Calculations on the O_{i}–Sc_{Si} center in 4H-SiC (4H polytype, charge 0, spin 1/2, on the quasi-cubic site of Si, about Cs symmetry, nucleus: Si with 4 C at 1.84 to 1.93 Å, 4.8 Å from the atom with the most spin) with HSE06 (remark: the isotropic part lacks core polarization) yield a principal ²⁹Si hyperfine value (smallest in size) of -6.04 MHz, a principal ²⁹Si hyperfine value (middle in size) of -6.24 MHz and a principal ²⁹Si hyperfine value (largest in size) of -10.9 MHz. Calculations on the Te_{Si}–S_{Si} center in diamond cubic Si (charge +1, spin 1/2, about Cs symmetry, nucleus: Si with 4 Si at 2.35 to 2.36 Å, 3.87 Å from the atom with the most spin) with HSE06 (remark: probably depends on the cell's size; sensitive to the k-mesh; the isotropic part lacks core polarization) yield a principal ²⁹Si hyperfine value (smallest in size) of -17.5 MHz, a principal ²⁹Si hyperfine value (middle in size) of -17.7 MHz and a principal ²⁹Si hyperfine value (largest in size) of -19.5 MHz. With HSE06, we obtain for B on Si's site next to interstitial F in zinc-blende SiGe (space group F-43m) (an ordered alloy, charge -1, spin 1/2, about C3v symmetry, nucleus: Si with 4 Ge at 2.40 to 2.41 Å, 5.97 Å from the atom with the most spin, mean of 6 alike) (remark: this charge is never the stable one; probably depends on the cell's size; the isotropic part lacks core polarization) a principal ²⁹Si hyperfine value (smallest in size) of -10.4 MHz, a principal ²⁹Si hyperfine value (middle in size) of -10.8 MHz and a principal ²⁹Si hyperfine value (largest in size) of -12.1 MHz. Calculations on the P_{Si}–B_{Si} center in hafnon (HfSiO4) (charge +1, spin 1/2, about Cs symmetry, nucleus: Si with 4 O at 1.62 to 1.63 Å, 3.22 Å from the atom with the most spin) with HSE06 (remark: the isotropic part lacks core polarization) yield a principal ²⁹Si hyperfine value (smallest in size) of 0.09 MHz, a principal ²⁹Si hyperfine value (middle in size) of 1.11 MHz and a principal ²⁹Si hyperfine value (largest in size) of 1.25 MHz.